1. CuC8H16S4Br [I4]: r2SCAN + spin-orbit coupling valence-band spin splitting 0.00 meV, conduction-band spin splitting Δ_c 2 meV
2. CsAcMo2O8 [P-3m1]: r2SCAN + spin-orbit coupling valence-band spin splitting 0.00 meV, spin-splitting coefficient α_VB 0.00 eV Å, conduction-band spin splitting Δ_c 0.00 meV, conduction band spin splitting parameter α_c 0.00 eV Å
3. C14H9Cu2N5S2 [P21]: r2SCAN + spin-orbit coupling valence-band spin splitting 4 meV, spin-splitting coefficient α_VB 0.09 eV Å, conduction-band spin splitting Δ_c 0.00 meV
4. GeS [P63mc]: r2SCAN + spin-orbit coupling valence-band spin splitting 8 meV, spin-splitting coefficient α_VB 0.08 eV Å, conduction-band spin splitting Δ_c 30 meV
5. C10H14ClN5O4 [P21/m]: r2SCAN + spin-orbit coupling valence-band spin splitting 0.00 meV, spin-splitting coefficient α_VB 0.00 eV Å, conduction-band spin splitting Δ_c 0.00 meV, conduction band spin splitting parameter α_c 0.00 eV Å
6. C28H22Ag2Cl2O8 [P-1]: r2SCAN + spin-orbit coupling valence-band spin splitting 0.00 meV, spin-splitting coefficient α_VB 0.00 eV Å, conduction-band spin splitting Δ_c 0.00 meV, conduction band spin splitting parameter α_c 0.00 eV Å
7. Zn2OSe [I-42d]: r2SCAN + spin-orbit coupling valence-band spin splitting 28 meV, spin-splitting coefficient α_VB 0.11 eV Å, conduction-band spin splitting Δ_c 0.00 meV
8. C23H15BrO [P21]: r2SCAN + spin-orbit coupling valence-band spin splitting 0.00 meV, conduction-band spin splitting Δ_c 1 meV